Formula; Space group; Case; Method; Remark; Apparent carrier conc. n_Hall at 295 K (from magnitude of avg. RH) [×10²² cm⁻³]; Hall mobility μH at 295 K per nanometer of mean free path [cm²/(V s)]
KNi2In9; P6/mmm; r2SCAN structure; r2SCAN + Boltzmann transport with a constant mean free path; "this method missed its lab check; the bands' parts of the mean Hall coefficient nearly cancel, so unequal scattering could change even its sign"; 9.72; 0.279
Sc2RuIn; P4/mmm; r2SCAN structure; PBEsol + Boltzmann transport with a constant mean free path; the same calculation in r2SCAN missed its lab check; 1.24; 2.88